crystal	system	functional	remark	result
the gas-phase ligand exchange RuH3Cl + SiH4 → RuH4 + SiH3Cl	-	PBE0-D3(BJ)//ωB97X-D3(BJ)	not checked against measurements; a species has a lower, rearranged form; a species is a high-lying singlet, not what would really form	reaction enthalpy at 298 K -19.2 kJ/mol
addition OsO₄(g) + HF(g) → OsO₃(OH)F(g)	-	PW6B95-D3(BJ)//ωB97X-D3(BJ)	not checked against measurements	reaction enthalpy at 298 K 56.2 kJ/mol
vapor-phase exchange reaction [Ti(CH₃CH(CH₃)O)4] + BH₃ → [TiH(CH₃CH(CH₃)O)3] + BH₂OCH(CH₃)₂	-	r²SCAN-D4//ωB97X-D3(BJ)	not checked against measurements	reaction enthalpy at 298 K -1.0 kJ/mol
the gas-phase protolysis SiH3N(CH3)2 + HN(CH3)2 → SiH2(N(CH3)2)2 + H2	-	CCSD(T)//ωB97X-D3(BJ)	-	reaction enthalpy at 298 K -61.4 kJ/mol
gas-phase formation of Ta(CH₃O)₂(CH₃)₃ and HCl from Ta(CH₃O)(CH₃)₃Cl and CH₃OH by protonolysis	-	CCSD(T)//ωB97X-D3(BJ)	the same calculation in ωB97M-V missed its lab check on transition metals' reaction enthalpies	reaction enthalpy at 298 K 1.2 kJ/mol
homogeneous gas reaction ReCl₅ + SiH₂ → Re(SiH₂Cl)Cl₄ (bond insertion)	-	r²SCAN-D4//ωB97X-D3(BJ)	the same calculation in ωB97M-V missed its lab check on transition metals' reaction enthalpies; strong spin-orbit coupling is left out; the bond is only partly broken in the product	reaction enthalpy at 298 K -290.6 kJ/mol
gas-phase oxidative addition Ru(cymene) + Si2H6 → Ru(cymene)(SiH3)2	cymene: p-cymene	PBE0-D3(BJ)//ωB97X-D3(BJ) (ωB97X-V for some structures)	the same calculation in ωB97M-V missed its lab check on transition metals' reaction enthalpies; a species has a lower, rearranged form; a species is a high-lying triplet, not what would really form	reaction enthalpy at 298 K -177.6 kJ/mol
gas-phase reaction Mo(MeCp)(CO)2(NO) + Si(NH2)4 → Mo(NHSi(NH2)3)(CO)2(NO) + MeCpH	second reactant: a molecular model of an amino group; surface modeled: silicon nitride; MeCpH: 1-methylcyclopentadiene	ωB97M-V//ωB97X-D3(BJ)	not checked against measurements; the new group bends back onto the metal, which a surface may not allow	reaction enthalpy at 298 K 108.1 kJ/mol; Gibbs energy of reaction at 100 °C and 1 bar 102.1 kJ/mol; Gibbs energy of reaction at 200 °C and 1 bar 101.2 kJ/mol; Gibbs energy of reaction at 300 °C and 1 bar 100.4 kJ/mol; Gibbs energy of reaction at 400 °C and 1 bar 99.8 kJ/mol
Ti(CH₃)Cl₃ + AlCl₃ → TiCl₄ + Al(CH₃)Cl₂ (gas-phase ligand exchange)	-	ωB97M-V//ωB97X-D3(BJ)	not checked against measurements	reaction enthalpy at 298 K -10.4 kJ/mol; Gibbs energy of reaction at 100 °C and 1 bar -10.6 kJ/mol; Gibbs energy of reaction at 200 °C and 1 bar -10.2 kJ/mol; Gibbs energy of reaction at 300 °C and 1 bar -9.6 kJ/mol; Gibbs energy of reaction at 400 °C and 1 bar -9.0 kJ/mol
gas-phase formation of Sn(HCOO)(CH₃)₃ and CH₄ from Sn(CH₃)₄ and HCOOH by protonolysis	-	ωB97M-V//ωB97X-D3(BJ)	-	reaction enthalpy at 298 K -95.3 kJ/mol; Gibbs energy of reaction at 100 °C and 1 bar -89.9 kJ/mol; Gibbs energy of reaction at 200 °C and 1 bar -87.9 kJ/mol; Gibbs energy of reaction at 300 °C and 1 bar -85.9 kJ/mol; Gibbs energy of reaction at 400 °C and 1 bar -83.8 kJ/mol
gas-phase protolysis Ru(CH3)Cp(CO)2 + HCl → Ru(CH3)Cl(CO)2 + CpH	-	ωB97M-V//ωB97X-D3(BJ)	this method missed its lab check on transition metals' reaction enthalpies	reaction enthalpy at 298 K 124.8 kJ/mol; Gibbs energy of reaction at 100 °C and 1 bar 103.6 kJ/mol; Gibbs energy of reaction at 200 °C and 1 bar 98.1 kJ/mol; Gibbs energy of reaction at 300 °C and 1 bar 92.7 kJ/mol; Gibbs energy of reaction at 400 °C and 1 bar 87.5 kJ/mol
PtF₆ + SiH(CH₃)₃ → PtHF₅ + SiF(CH₃)₃ (gas-phase ligand exchange)	-	CCSD(T)//ωB97X-D3(BJ)	not checked against measurements; a large T1 diagnostic; a species has a lower, rearranged form; strong spin-orbit coupling is left out	reaction enthalpy at 298 K -244.3 kJ/mol
gas-phase formation of W(OH)₃Cl₃ and HCl from W(OH)₂Cl₄ and H₂O by protonolysis	-	PBE0-D3(BJ)//ωB97X-D3(BJ)	the same calculation in ωB97M-V missed its lab check on transition metals' reaction enthalpies	reaction enthalpy at 298 K -3.8 kJ/mol
gas-phase formation of W(CH₃O)₃Br₂ and HBr from W(CH₃O)₂Br₃ and CH₃OH by protonolysis	-	PW6B95-D3(BJ)//ωB97X-D3(BJ)	the same calculation in ωB97M-V missed its lab check on transition metals' reaction enthalpies; strong spin-orbit coupling is left out	reaction enthalpy at 298 K 17.4 kJ/mol
the gas-phase protolysis SiF3OH + H2O → SiF2(OH)2 + HF	-	PW6B95-D3(BJ)//ωB97X-D3(BJ)	-	reaction enthalpy at 298 K 33.6 kJ/mol
gas-phase GeH₄ activation by Rh(acac) leading to the oxidative addition product RhH(GeH₃)(acac)	acac: acetylacetonate	PW6B95-D3(BJ)//ωB97X-D3(BJ)	the same calculation in ωB97M-V missed its lab check on transition metals' reaction enthalpies; a ground state's spin is unsure; a species has a lower, rearranged form; the bond is only partly broken in the product	reaction enthalpy at 298 K -147.6 kJ/mol
gas-phase oxidative addition Ru(cymene) + H2S → RuH(cymene)(SH)	cymene: p-cymene	PBE0-D3(BJ)//ωB97X-D3(BJ) (ωB97X-V for some structures)	the same calculation in ωB97M-V missed its lab check on transition metals' reaction enthalpies	reaction enthalpy at 298 K -249.1 kJ/mol
gas-phase ligand exchange Co(Me-amd)2 + AlCl3 → Co(Me-amd)Cl + Al(Me-amd)Cl2	Me-amd: N,N'-dimethylacetamidinate	r²SCAN-D4//ωB97X-D3(BJ)	not checked against measurements	reaction enthalpy at 298 K -107.3 kJ/mol
the gas-phase protolysis MoCl2F4 + HCl → MoCl3F3 + HF	-	CCSD(T)//ωB97X-D3(BJ)	the same calculation in ωB97M-V missed its lab check on transition metals' reaction enthalpies	reaction enthalpy at 298 K 16.0 kJ/mol
gas-phase reaction Ru(C2H5)Cp(CO)2 + Si(CH3)(OSiH3)3 → Ru(C2H5)(CH3)(CO)2 + Si(OSiH3)3(cyclo[CHCHCHCHCH])	second reactant: a molecular model of a methyl; surface modeled: a low-k organosilicate	PBE0-D3(BJ)//ωB97X-D3(BJ) (ωB97X-V for some structures)	not checked against measurements	reaction enthalpy at 298 K 229.7 kJ/mol
gas-phase oxidative addition of CH₄ to NiCl₂ to form NiH(CH₃)Cl₂	-	PW6B95-D3(BJ)//ωB97X-D3(BJ) (ωB97X-V for some structures)	the same calculation in ωB97M-V missed its lab check on transition metals' reaction enthalpies; a species has a lower, rearranged form	reaction enthalpy at 298 K 184.0 kJ/mol
vapor-phase protolysis WOF₄ + HN(CH₃)₂ -> WO(N(CH₃)₂)F₃ + HF	-	r²SCAN-D4//ωB97X-D3(BJ)	the same calculation in ωB97M-V missed its lab check on transition metals' reaction enthalpies	reaction enthalpy at 298 K 30.0 kJ/mol
gas-phase protolysis SiH(N(CH3)2)3 + CH3SH → SiH(N(CH3)2)2(SCH3) + HN(CH3)2	-	ωB97M-V//ωB97X-D3(BJ)	-	reaction enthalpy at 298 K 6.9 kJ/mol; Gibbs energy of reaction at 100 °C and 1 bar 1.9 kJ/mol; Gibbs energy of reaction at 200 °C and 1 bar 0.7 kJ/mol; Gibbs energy of reaction at 300 °C and 1 bar -0.5 kJ/mol; Gibbs energy of reaction at 400 °C and 1 bar -1.6 kJ/mol
the gas-phase ligand exchange Sc(C2H5)Cl2 + Zn(C2H5)2 → Sc(C2H5)2Cl + Zn(C2H5)Cl	-	PW6B95-D3(BJ)//ωB97X-D3(BJ)	not checked against measurements	reaction enthalpy at 298 K 60.2 kJ/mol